[r²SCAN] O-site Cl dopant in amorphous InGaZnO (In/Ga/Zn = 2/1/2), average over sites (remark: a learned potential made the glass; not checked against measurements): reaction energy of filling the O vacancy (negative if favourable) (from ½Cl2, charge 0 when empty and +1 when filled, Fermi level at the conduction band minimum) = -2.13 eV, reaction energy of filling the O vacancy (negative if favourable) (from ½Cl2, charge +2 when empty and +1 when filled, Fermi level at the conduction band minimum) = -1.96 eV
[r2SCAN+rVV10] one W atom on a freestanding ML h-BN membrane with a tetra-vacancy (B site and its three nearest-neighbour sites empty), adsorption configuration, supercell of 68 atoms excluding the adatom: highest filled level relative to the vacuum (on the atom's side) = -4.06 eV, lowest empty level relative to the vacuum (on the atom's side) = -2.84 eV
[HSE] AlN, palladium substitutional on aluminum (Pd_Al), ground-state configuration in each charge state (remark: not checked against measurements): transition level above the valence band top at a hydrostatic volume change of -1.5% (+1/0) = 1.190 eV, transition level above the valence band top at a hydrostatic volume change of +1.5% (+1/0) = 1.118 eV, transition level above the valence band top at -2% biaxial strain in the (001) plane (+1/0) = 1.171 eV, transition level above the valence band top at +2% biaxial strain in the (001) plane (+1/0) = 1.123 eV, transition level above the valence band top at -1% strain under uniaxial stress along [100] in the most favourable orientation (+1/0) = 1.162 eV, transition level above the valence band top at +1% strain under uniaxial stress along [100] in the most favourable orientation (+1/0) = 1.146 eV
[a collision-limit estimate on PBE0-D3(BJ)] gas-phase reaction Se(SiH3)2 → Se(SiH3) + SiH3 (remark: not checked against measurements): log10 of an upper bound on the high-pressure rate constant in s⁻¹ (200 °C) = -16.7, log10 of an upper bound on the high-pressure rate constant in s⁻¹ (300 °C) = -10.7, log10 of an upper bound on the high-pressure rate constant in s⁻¹ (400 °C) = -6.4
[harmonic transition-state theory on RPBE//rev-vdW-DF2] SiH₂OCH(CH₃)₂* dissociation into SiHOCH(CH₃)₂* and H* on the Si-terminated C49-TiSi₂(021) surface (a < c < b) (remark: the surface itself rearranges): log10 of the backward rate constant in s⁻¹ (300 °C, per site at unit coverages) = 11.5
[optB88-vdW//rev-vdW-DF2] CCHCHC(C)C(a) → CCHCHCC(a) + C(a) on the iridium (211) surface (remark: the same calculation in rev-vdW-DF2 missed its lab check): activation barrier from the adsorbed reactant = 1.52 eV
[HSE06 ΔSCF on r2SCAN geometries] m-O₂Zr, hydrogen–chlorine complex (Hᵢ–Cl_O), charge 0, on the O site with 3 Zr at 2.05 to 2.16 Å, atom: O with 4 Zr at 2.05 to 2.29 Å, 4.2 Å from the defect (remark: such values missed their lab check): core-level O 1s binding-energy shift (relative to the same site in the perfect crystal) = 0.32 eV, core-level O 1s binding-energy shift (relative to the mean over O's sites in the perfect crystal) = 0.57 eV
[scalar-relativistic LDA] scandium–gold neutral-atom pair in isolation, head-on approach along the lowest potential curve found, at the stated c.m. energy (remark: not checked against measurements): distance of closest approach (at 1 eV) = 1.780 Å, distance of closest approach (at 3 eV) = 1.708 Å, distance of closest approach (at 10 eV) = 1.551 Å, distance of closest approach (at 30 eV) = 1.343 Å, distance of closest approach (at 100 eV) = 1.088 Å, distance of closest approach (at 300 eV) = 0.860 Å
[PBEsol on r2SCAN geometries] Ti (P63/mmc), interstitial H at the I2 stacking fault on (0001) (remark: not checked against measurements): segregation energy (on the lowest site in the fault, negative if bound) = -0.255 eV
[one-shot HSE06 on r2SCAN+rVV10 orbitals and geometries] isolated slab with 2 metal-atom layers built from bulk P21/c Hf₀.₅Zr₀.₅O₂ in the (111) orientation, alternating Hf and Zr planes, bare surfaces (remark: this method missed its lab check; the k-mesh can miss a band edge): ionisation energy (from the bulk band edge, mean of both faces) = 8.00 eV
[r²SCAN] amorphous InGaZnO₄ (a-InGaZnO₄), In atom (bonded to 5 O; 2.64 Å from the defect) at an O vacancy (charge 0; the missing O was bonded to 3 In and 1 Zn; nearest metals In at 1.7 Å, Zn at 1.7 Å, In at 2.3 Å, In at 2.6 Å and Ga at 3.6 Å) (remark: such values missed their lab check, which had only other elements; a learned potential made the glass): quadrupole coupling C_Q of ¹¹⁵In = 284 MHz, field-gradient asymmetry η = 0.15
[LDA] a parallel bilayer of MoSe2 on WSe2 in AbA CaC stacking, sites lettered from the bottom, anions in capitals, strained to a common lattice, doped by two symmetric gates, carriers at 300 K, atoms held fixed (remark: not checked against measurements): electronic free energy relative to AbA BcB stacking with 3×10¹³ holes per cm² = 1.66 meV per unit cell, electronic free energy relative to AbA BcB stacking with 1×10¹³ holes per cm² = 1.72 meV per unit cell, electronic free energy relative to AbA BcB stacking with 0.3×10¹³ holes per cm² = 1.73 meV per unit cell, electronic free energy relative to AbA BcB stacking with no carriers = 1.74 meV per unit cell, electronic free energy relative to AbA BcB stacking with 0.3×10¹³ electrons per cm² = 1.64 meV per unit cell, electronic free energy relative to AbA BcB stacking with 1×10¹³ electrons per cm² = 1.42 meV per unit cell